Simulation summary

Calculations on the (010) facet of YNiGe2 [Cmcm] with r²SCAN yield a r²SCAN adsorption energy E_ads of molecularly adsorbed H2 of -0.15 eV.
As measured, Y2O2S (P-3m1) has a band gap of 4.7 eV. Calculations on hexagonal Y2O2S [P-3m1] with HSE yield a calculated minimum vertical gap between the valence and conduction bands of 4.39 eV and a calculated electronic band gap E_g with SOC included of 4.10 eV.
Calculations on ilmenite nickel titanate [R-3] (ion: Cu, by: interstitial, directions: 1) with a learned potential (on structures that it relaxed and DFT didn't) yield a lowest barrier to long-range interstitial Cu migration from a machine-learned interatomic potential of 1.818 eV.
Calculations on Sr3MgZr4(AsO4)8 [Cm] with r²SCANh yield a calculated band gap E_g of 4.8 eV.
With r²SCAN, we obtain for Ca4ZnIn3 [P4/mmm] a shear modulus of 24 GPa and an E of 60 GPa.
With r²SCAN, we obtain for the (001) facet of V2Fe3Pt3 [Pmmm] a γ_surf of 2.3 J/m2.
Calculations on Ta3Au2N [P4_132] with r²SCAN yield a calculated band gap E_g of 0.0 eV.
With r²SCAN, we obtain for Ti2Zn2In [Cmmm] a bulk modulus B_0 of 99 GPa.
With derived from HSE06, and from the study of self-trapping (r²SCAN+rVV10, with the carrier's self-interaction removed), with any spin-orbit correction, we obtain for CaSn2F6 [P-1] a calculated separation of the self-trapped hole level from the CBM (any SOC correction included in the gap) of 2.01 eV.
With r²SCAN, we obtain for the (01-13) facet of SrInGeH [P3m1] (remark: may be polar) a γ_surf of 0.8 J/m2.
Calculations on SrCrTeO6 [P312] with r²SCAN yield a shear modulus of 47 GPa and an E of 123 GPa.
Calculations on α-bismuth niobate with HSE06 with spin-orbit coupling where it matters, over all directions yield a CBM effective mass of 1.68 m_0.